* amorphous phase of Si4O5N2, one NH3 molecule, energetically preferred site in one glass model, centered 2.43 Å from the nearest atom of the unperturbed network, closest approach N–Si at 1.84 Å, guest at rest: r2SCAN+rVV10 (remark: a learned potential made the glass; bonds of the glass change) net charge of the molecule from Bader analysis 0.04 e, longest molecular bond length 1.033 Å, maximum atomic displacement of the glass 0.68 Å, E_strain (glass) 1.31 eV
* SiO2 in a low-density amorphous state, one HF molecule, energetically preferred site in one glass model, centered 2.63 Å from the nearest atom of the unperturbed network, closest approach H–O at 1.71 Å, guest at rest: r2SCAN+rVV10 (remark: the glass is a bond-switching model) net charge of the molecule from Bader analysis -0.03 e, bond length of the molecule 0.948 Å, maximum atomic displacement of the glass 0.04 Å, E_strain (glass) 0.04 eV
* hydrogen-free a-SiOC containing 9 at.% carbon (Si42C10O64 cell), one CO molecule, energetically preferred site in one glass model, centered 3.19 Å from the nearest atom of the unperturbed network, closest approach C–O at 3.03 Å, guest at rest: r2SCAN+rVV10 (remark: the glass is a bond-switching model; for the intact gas, which may also react with the glass) net charge of the molecule from Bader analysis 0.00 e, bond length of the molecule 1.135 Å, maximum atomic displacement of the glass 0.02 Å, E_strain (glass) 0.00 eV
* porous OSG (SiCOH) with CH3/Si = 2/3 (Si27C18O45H54 cell), one H2O molecule, at the transition state in the bottleneck of one cell, centered 2.62 Å from the nearest atom of the unperturbed glass, shortest contact H···H 2.50 Å: r2SCAN+rVV10 (remark: the glass is a bond-switching model; one of the path's saddles is unconfirmed, so the barrier may be too low) net charge of the molecule from Bader analysis 0.00 e, longest molecular bond length 0.967 Å, maximum atomic displacement of the glass 0.21 Å, E_strain (glass) 0.01 eV
* methylated silica glass (SiCOH) with three Si atoms per methyl group (simulation cell Si30C10O55H30), one CO2 molecule, energetically preferred site in one glass model, centered 2.87 Å from the nearest atom of the unperturbed network, closest approach O–H at 2.83 Å, guest at rest: r2SCAN+rVV10 (remark: the glass is a bond-switching model) net charge of the molecule from Bader analysis -0.02 e, longest molecular bond length 1.170 Å, maximum atomic displacement of the glass 0.19 Å, E_strain (glass) 0.02 eV
* a-SiCN:H (39 at.% H, Si36N22C28H54), one HF molecule, energetically preferred site in one glass model, centered 1.75 Å from the nearest atom of the unperturbed network, closest approach H–N at 1.49 Å, guest at rest: r2SCAN+rVV10 (remark: the glass is a bond-switching model; for the intact gas, which may also react with the glass) net charge of the molecule from Bader analysis -0.11 e, bond length of the molecule 1.020 Å, maximum atomic displacement of the glass 0.13 Å, E_strain (glass) 0.10 eV
* Si32C16O48H32 supercell representing OSG (SiCOH) with one CH2 bridge per three oxygen bridges, one CH4 molecule, in the transition state at the diffusion bottleneck of one model cell, within a ring of 8 silicon, 2 carbon and 6 oxygen atoms, centred 1.49 Å from the nearest atom of the undistorted glass, with a closest contact of 2.07 Å between H and H: r2SCAN+rVV10 (remark: the glass is a bond-switching model) net charge of the molecule from Bader analysis 0.00 e, longest molecular bond length 1.089 Å, maximum atomic displacement of the glass 1.38 Å, E_strain (glass) 0.56 eV
* a-SiC:H with 42 at.% H (modeled as Si40C44H60), one CO2 molecule, energetically preferred site in one glass model, centered 2.87 Å from the nearest atom of the unperturbed network, closest approach O–H at 2.44 Å, guest at rest: r2SCAN+rVV10 (remark: the glass is a bond-switching model; for the intact gas, which may also react with the glass) net charge of the molecule from Bader analysis -0.03 e, longest molecular bond length 1.170 Å, maximum atomic displacement of the glass 0.19 Å, E_strain (glass) 0.01 eV
* amorphous SiO2 with one OH group to six Si (modelled as Si36O75H6), one N2 molecule, at one cell's lowest site, centred 3.21 Å from the nearest atom of the undisturbed glass, closest contact N to O 3.01 Å, at rest: r2SCAN+rVV10 (remark: the glass is a bond-switching model) net charge of the molecule from Bader analysis 0.00 e, bond length of the molecule 1.112 Å, maximum atomic displacement of the glass 0.03 Å, E_strain (glass) 0.00 eV